BaRhBi(100) surface in #12
functional: BEEF-vdW, on RPBE's structures
ΔE_ads of C* (DFT, BEEF-vdW): 2.56 eV
CH3 adsorption energy (BEEF-vdW): 1.10 eV
difference in adsorption energies (C minus CH3) at the BEEF-vdW level: 1.45 eV

La2Ir2Si(11-1) surface in #15, slab: large
functional: BEEF-vdW, on RPBE's structures
ΔE_ads of C* (DFT, BEEF-vdW): 1.88 eV
ΔE_ads of O* (DFT, BEEF-vdW): -2.56 eV
carbon adsorption energy minus oxygen adsorption energy with the BEEF-vdW functional: 4.438 eV

TiRhZn in P-3m1, (0001) surface, slab: large
functional: BEEF-vdW, on RPBE's structures
ΔE_ads of C* (DFT, BEEF-vdW): 1.41 eV
CH3 adsorption energy (BEEF-vdW): 0.15 eV
difference in adsorption energies (C minus CH3) at the BEEF-vdW level: 1.26 eV

LiPd6Pb(0001) surface in #194
functional: BEEF-vdW, on RPBE's structures
ΔE_ads of C* (DFT, BEEF-vdW): 1.80 eV
CH3 adsorption energy (BEEF-vdW): 0.69 eV
difference in adsorption energies (C minus CH3) at the BEEF-vdW level: 1.11 eV

Pd6CuTe(001) surface in #12
functional: BEEF-vdW, on RPBE's structures
ΔE_ads of C* (DFT, BEEF-vdW): 2.02 eV
CH3 adsorption energy (BEEF-vdW): 0.88 eV
difference in adsorption energies (C minus CH3) at the BEEF-vdW level: 1.14 eV

MgPd6Sb in P4/mmm, (201) surface
functional: BEEF-vdW, on RPBE's structures
ΔE_ads of C* (DFT, BEEF-vdW): 2.62 eV
CH3 adsorption energy (BEEF-vdW): 0.81 eV
difference in adsorption energies (C minus CH3) at the BEEF-vdW level: 1.81 eV

MoAlB MAB phase(010) surface, slab: large
functional: BEEF-vdW, on RPBE's structures
ΔE_ads of C* (DFT, BEEF-vdW): 1.60 eV
ΔE_ads of O* (DFT, BEEF-vdW): -1.71 eV
carbon adsorption energy minus oxygen adsorption energy with the BEEF-vdW functional: 3.308 eV

Sr3Ni6Sb4As2 in Immm, (011) surface
functional: BEEF-vdW, on RPBE's structures
ΔE_ads of C* (DFT, BEEF-vdW): 2.45 eV
CH3 adsorption energy (BEEF-vdW): 0.94 eV
difference in adsorption energies (C minus CH3) at the BEEF-vdW level: 1.51 eV